1. In₀.₅Ga₀.₅As (110) surface, bare before adsorption, with 5.5 × 10¹⁴ Cl atoms/cm² adsorbed, reaction 1/2 Cl2(g) → Cl(surface), 1.46 nm² cell: HSE06//r²SCAN+rVV10 (remark: r2SCAN+rVV10 missed its lab check on metals; a rebuilt layer, which a real surface needn't reach; the alloy is an ordered stand-in) average reaction energy from zero to this coverage -1.72 eV, incremental reaction energy, averaged from 4.1 per nm² up to this coverage -1.87 eV
2. Si(100) slab with S surface coverage of 3.4 atoms per square nanometre, built from the bare p(2×2) surface with buckled dimers, reaction S(g) → S(surface), 1.18 nm² cell: RPBE//r²SCAN+rVV10 (remark: r2SCAN+rVV10 missed its lab check on metals; a rebuilt layer, which a real surface needn't reach) average reaction energy from zero to this coverage -4.31 eV
3. Br-covered Nb(110) at a coverage of 13.0 Br atoms/nm², starting from the clean surface, reaction 1/2 Br2(g) → Br(surface), 0.92 nm² cell: RPBE//r²SCAN+rVV10 (remark: r2SCAN+rVV10 missed its lab check; a rebuilt layer, which a real surface needn't reach) average reaction energy from zero to this coverage -1.69 eV, incremental reaction energy, averaged from 9.8 per nm² up to this coverage -0.94 eV
4. HfN (100) surface, bare before adsorption, with 7.4 × 10¹⁴ F atoms/cm² adsorbed, reaction HF(g) → F(surface) + 1/2 H2(g), 0.81 nm² cell: RPBE//r²SCAN+rVV10 (remark: not checked against measurements; r2SCAN+rVV10's magnetism here may be an artefact) average reaction energy from zero to this coverage -2.05 eV
5. originally bare (0001) face of alpha-Al₂O₃ with 2.9 oxygen atoms removed per square nanometer and 2 Cl put in place of each, reaction O(surface) + 2 HCl(g) → 2 Cl(surface) + H2O(g), 1.37 nm² cell: HSE06//r²SCAN+rVV10 (remark: not checked against measurements; a rebuilt layer, which a real surface needn't reach) average reaction energy from zero to this coverage -1.61 eV, incremental reaction energy, averaged from 0.7 per nm² up to this coverage -1.59 eV
6. I-covered Ru(0001) at a coverage of 5.3 I atoms/nm², starting from the clean surface, reaction HI(g) → I(surface) + 1/2 H2(g), 0.76 nm² cell: RPBE//r²SCAN+rVV10 (remark: r2SCAN+rVV10 missed its lab check) average reaction energy from zero to this coverage -1.80 eV
7. HBr-adsorbed anatase TiO₂(001) (10.9 HBr/nm², initially bare), reaction HBr(g) → HBr(surface, split or whole), 1.28 nm² cell: rev-vdW-DF2//r²SCAN+rVV10 (remark: not checked against measurements; a lower structure may exist; a rebuilt layer, which a real surface needn't reach; the starting surface has a lower form) average reaction energy from zero to this coverage -0.82 eV, incremental reaction energy, averaged from 7.0 per nm² up to this coverage -0.32 eV
8. diamond(111), with one H on each top C atom, after adsorbing 9.1 O per nm², reaction O(g) → O(surface), 0.88 nm² cell: RPBE//r²SCAN+rVV10 (remark: r2SCAN+rVV10 missed its lab check on metals) average reaction energy from zero to this coverage -4.24 eV
9. (100) surface of Si₀.₅Ge₀.₅, reconstructed p(2×2) with buckled dimers and initially bare, after adsorbing 8.2 H per square nanometre, reaction H(g) → H(surface), 1.23 nm² cell: rev-vdW-DF2//r²SCAN+rVV10 (remark: r2SCAN+rVV10 missed its lab check on metals; a rebuilt layer, which a real surface needn't reach; one random arrangement of the alloy) average reaction energy from zero to this coverage -2.97 eV
10. initially clean m-WO₃(001) with substitutional S_O at an areal density of 2.8 nm⁻², reaction O(surface) + 1/2 S2(g) → S(surface) + 1/2 O2(g), 1.08 nm² cell: HSE06//r²SCAN+rVV10 (remark: not checked against measurements) average reaction energy from zero to this coverage 1.81 eV
11. initially bare Ge(100), with buckled dimers (p(2×2)), after adsorbing 3.1 S per nm², reaction H2S(g) → S(surface) + H2(g), 1.28 nm² cell: HSE06//r²SCAN+rVV10 (remark: r2SCAN+rVV10 missed its lab check on metals; a rebuilt layer, which a real surface needn't reach) average reaction energy from zero to this coverage -0.66 eV
12. CoSi₂(111) with Si–Co–Si trilayer termination and 8.2 Br atoms nm⁻² adsorbed on the initially clean surface, reaction 1/2 Br2(g) → Br(surface), 1.10 nm² cell: RPBE//r²SCAN+rVV10 (remark: not checked against measurements) average reaction energy from zero to this coverage -1.21 eV, incremental reaction energy, averaged from 3.6 per nm² up to this coverage -1.23 eV
13. F-covered Ag(100) at a coverage of 3.0 F atoms/nm², starting from the clean surface, reaction HF(g) → F(surface) + 1/2 H2(g), 1.33 nm² cell: RPBE//r²SCAN+rVV10 (remark: r2SCAN+rVV10 missed its lab check) average reaction energy from zero to this coverage 0.36 eV
14. initially bare α-quartz SiO2(0001), closed by siloxane bridges, after replacing 1.4 O per nm² by S, reaction O(surface) + 1/2 S2(g) → S(surface) + 1/2 O2(g), 1.44 nm² cell: HSE06//r²SCAN+rVV10 (remark: not checked against measurements) average reaction energy from zero to this coverage 3.33 eV
15. initially bare NbN(100), after adsorbing 5.2 H per nm², reaction 1/2 H2(g) → H(surface), 0.78 nm² cell: rev-vdW-DF2//r²SCAN+rVV10 (remark: not checked against measurements; a rebuilt layer, which a real surface needn't reach) average reaction energy from zero to this coverage 0.00 eV, incremental reaction energy, averaged from 2.6 per nm² up to this coverage -0.06 eV
16. GaN(101̄0) terminated by one OH per top Ga and one H per top N, after OH→Cl substitution of 6.1 per nm², reaction OH(surface) + 1/2 Cl2(g) → Cl(surface) + 1/2 O2(g) + 1/2 H2(g), 0.99 nm² cell: rev-vdW-DF2//r²SCAN+rVV10 (remark: not checked against measurements) average reaction energy from zero to this coverage 1.15 eV
17. rearranged form of bare monoclinic ZrO2(001), after replacing 0.9 O per nm² by S, reaction O(surface) + 1/2 S2(g) → S(surface) + 1/2 O2(g), 1.07 nm² cell: rev-vdW-DF2//r²SCAN+rVV10 (remark: not checked against measurements) average reaction energy from zero to this coverage 1.40 eV
18. initially bare (110)-oriented rutile GeO₂ after replacement of 1.9 × 10¹⁴ O atoms/cm² with 2 F per atom removed, reaction O(surface) + F2(g) → 2 F(surface) + 1/2 O2(g), 1.07 nm² cell: RPBE//r²SCAN+rVV10 (remark: not checked against measurements; sensitive to the slab's thickness) average reaction energy from zero to this coverage -4.04 eV
19. initially bare α-MoO3(010), after replacing 3.1 O per nm² by S, reaction O(surface) + H2S(g) → S(surface) + H2O(g), 1.29 nm² cell: rev-vdW-DF2//r²SCAN+rVV10 (remark: not checked against measurements; the slab may be too thin) average reaction energy from zero to this coverage -0.15 eV, incremental reaction energy, averaged from 1.5 per nm² up to this coverage -0.15 eV
20. F-covered Cu(100) at a coverage of 7.9 F atoms/nm², starting from the clean surface, reaction HF(g) → F(surface) + 1/2 H2(g), 1.01 nm² cell: RPBE//r²SCAN+rVV10 (remark: r2SCAN+rVV10 missed its lab check) average reaction energy from zero to this coverage 0.13 eV
21. 4H-SiC(0001̄) slab whose top C atoms each carry one H, after adsorbing 4.1 H per nm², reaction H(g) → H(surface), 0.98 nm² cell: HSE06//r²SCAN+rVV10 (remark: r2SCAN+rVV10 missed its lab check on metals; a rebuilt layer, which a real surface needn't reach; on the hexagonally stacked one of this polytype's two terraces) average reaction energy from zero to this coverage -1.89 eV
22. C54-TiSi₂(001), restructured from the clean surface, after adsorbing 7.7 O per nm², reaction 1/2 O2(g) → O(surface), 1.57 nm² cell: r²SCAN+rVV10 (remark: not checked against measurements; a rebuilt layer, which a real surface needn't reach) average reaction energy from zero to this coverage -4.23 eV, incremental reaction energy, averaged from 5.1 per nm² up to this coverage -4.22 eV
23. Cl/β-Si₃N₄(0001) (reconstructed, no other adsorbates, Cl coverage 12.0 nm⁻²), reaction 1/2 Cl2(g) → Cl(surface), 1.50 nm² cell: r²SCAN+rVV10 (remark: not checked against measurements; a rebuilt layer, which a real surface needn't reach; its edge-sharing tetrahedra may be unusually reactive) average reaction energy from zero to this coverage -1.57 eV, incremental reaction energy, averaged from 9.3 per nm² up to this coverage -0.87 eV
24. hexagonal La₂O₃(0001), originally bare, after O-to-Br substitution of 1.7 O per nm² at 2 Br per replaced O, reaction O(surface) + 2 HBr(g) → 2 Br(surface) + H2O(g), 1.20 nm² cell: rev-vdW-DF2//r²SCAN+rVV10 (remark: not checked against measurements) average reaction energy from zero to this coverage -2.45 eV, incremental reaction energy, averaged from 0.8 per nm² up to this coverage -2.48 eV
25. hydroxyl-terminated MgO(111) slab with 13.1 bridging OH per nm², modified by substituting F for 1.1 OH per nm², reaction OH(surface) + 1/2 F2(g) → F(surface) + 1/2 O2(g) + 1/2 H2(g), 0.92 nm² cell: HSE06//r²SCAN+rVV10 (remark: not checked against measurements) average reaction energy from zero to this coverage -1.26 eV
26. AlN(0001) surface with 3/4 ML NH₂ and 1/4 ML NH₃ atop Al, after substitution of Br for 9.0 NH₂ per nm², reaction NH2(surface) + HBr(g) → Br(surface) + NH3(g), 1.00 nm² cell: r²SCAN+rVV10 (remark: not checked against measurements; a rebuilt layer, which a real surface needn't reach; the polar slab has an unscreened field) incremental reaction energy, averaged from 6.0 per nm² up to this coverage 0.10 eV
27. Y₂O₃(111) (bixbyite phase, fluorinated, 3.1 μ-F/nm²) + 0.5 adsorbed HF/nm², reaction HF(g) → HF(surface, split or whole), 1.94 nm² cell: r²SCAN+rVV10 (remark: not checked against measurements) average reaction energy from zero to this coverage -2.48 eV
28. InP (110) surface, bare before adsorption, with 2.7 × 10¹⁴ Cl atoms/cm² adsorbed, reaction Cl(g) → Cl(surface), 1.47 nm² cell: rev-vdW-DF2//r²SCAN+rVV10 (remark: r2SCAN+rVV10 missed its lab check on metals; a rebuilt layer, which a real surface needn't reach) average reaction energy from zero to this coverage -3.29 eV
29. F-covered Au(100) at a coverage of 5.9 F atoms/nm², starting from the clean surface, reaction F(g) → F(surface), 1.34 nm² cell: r²SCAN+rVV10 (remark: this method missed its lab check) average reaction energy from zero to this coverage -2.98 eV
30. initially bare tetragonal SrTiO3(001), SrO-ended, after adsorbing 5.0 HBr per nm², reaction HBr(g) → HBr(surface, split or whole), 1.21 nm² cell: HSE06//r²SCAN+rVV10 (remark: not checked against measurements; a rebuilt layer, which a real surface needn't reach) average reaction energy from zero to this coverage -2.11 eV, incremental reaction energy, averaged from 2.5 per nm² up to this coverage -1.80 eV
31. S-covered Rh(100) at a coverage of 13.9 S atoms/nm², starting from the clean surface, reaction H2S(g) → S(surface) + H2(g), 1.15 nm² cell: RPBE//r²SCAN+rVV10 (remark: r2SCAN+rVV10 missed its lab check; a rebuilt layer, which a real surface needn't reach; r2SCAN+rVV10's magnetism here may be an artefact) average reaction energy from zero to this coverage -0.98 eV
32. GaAs (110) surface, bare before adsorption, with 17.7 × 10¹⁴ F atoms/cm² adsorbed, reaction HF(g) → F(surface) + 1/2 H2(g), 1.35 nm² cell: RPBE//r²SCAN+rVV10 (remark: r2SCAN+rVV10 missed its lab check on metals; a rebuilt layer, which a real surface needn't reach) average reaction energy from zero to this coverage -0.27 eV